Computed values

At the r²SCAN level, K2Zn2Be2Si3O11 in Imma shows an elastic stiffness C11 of 186 GPa, an elastic stiffness C12 of 83.2 GPa, an elastic stiffness C13 of 71.6 GPa, an elastic stiffness C22 of 213 GPa, an elastic stiffness C23 of 81.6 GPa and an elastic stiffness C33 of 131 GPa.